Simulation summary

With DFT-LDA, we obtain for Au3SiF7 [Cm] (on the lattice of Ag3SiF7) a density of states within about 0.4 eV of the Fermi level of 0.249 states/eV per atom.
With HSE06 hybrid DFT, we obtain for Ca6MgCd3In2 [I4mm, #107] a density of states within about 0.4 eV of the Fermi level of 0.482 states/eV per atom.
Calculations on Ag2Cu2BiSb [P-4m2, #115] with HSE06 hybrid DFT yield a density of states within about 0.4 eV of the Fermi level of 0.323 states/eV per atom, a highest zone-centre vibration of the computed cell of 176.8 cm⁻¹ and an energy of mixing from AgCuSb and AgCuBi in the F-43m structure of -0.566 meV/atom.
Calculations on VW [R-3m] (4 + 4 superlattice) with HSE06 hybrid DFT yield a density of states within about 0.4 eV of the Fermi level of 0.685 states/eV per atom.
Calculations on Hg3PtSn8 [Pm-3m, #221] with r2SCAN meta-GGA (remark: doubtful) yield a density of states within about 0.4 eV of the Fermi level of 0.538 states/eV per atom.
Calculations on Al2Pt [I4/mcm, #140] (lattice parameters set to Al2Cu values) with WC yield a density of states within about 0.4 eV of the Fermi level of 0.312 states/eV per atom.
Calculations on AlGaPN [I-4m2, #119] with HSE06 hybrid DFT yield a density of states within about 0.4 eV of the Fermi level of 0.220 states/eV per atom and a highest zone-centre vibration of the computed cell of 490.9 cm⁻¹.
With r2SCAN+D3(BJ)-ATM, we obtain for Hf3TiSn8 [P422] a density of states within about 0.4 eV of the Fermi level of 0.489 states/eV per atom.
With optB86b-vdW, we obtain for Zr2HfNbSe8 [C2/m] a density of states within about 0.4 eV of the Fermi level of 0.358 states/eV per atom.
Calculations on PdTeSe [P21/c, #14] with DFT-LDA (remark: doubtful: this method may have relaxed the cell to another structure than the given one) yield a density of states within about 0.4 eV of the Fermi level of 0.544 states/eV per atom.
With DFT-LDA, we obtain for LiSn [P2/m] a density of states within about 0.4 eV of the Fermi level of 0.292 states/eV per atom.
With optB88-vdW, we obtain for GaAl7N4As4 [R3m] a density of states within about 0.4 eV of the Fermi level of 0.098 states/eV per atom.
Calculations on Zr4V3CrGe4 [C2/m, #12] with r2SCAN meta-GGA yield a density of states within about 0.4 eV of the Fermi level of 0.477 states/eV per atom and a highest zone-centre vibration of the computed cell of 310.2 cm⁻¹.
With vdW-DF2, we obtain for AgCuZn2 [Pmmn, #59] a density of states within about 0.4 eV of the Fermi level of 0.315 states/eV per atom.
Calculations on Ti2Rh4SiGe [Cmmm, #65] with WC yield a density of states within about 0.4 eV of the Fermi level of 0.542 states/eV per atom.
Calculations on Sc6Bi2SbS3 [C2/m, #12] (-1.6% uniaxial strain parallel to [010]) with r2SCAN+D3(BJ)-ATM+SOC yield a density of states within about 0.4 eV of the Fermi level of 0.486 states/eV per atom, an energy relative to the unstrained cell of 1.815 meV/atom and a uniaxial stress, positive in tension of -1.749 GPa.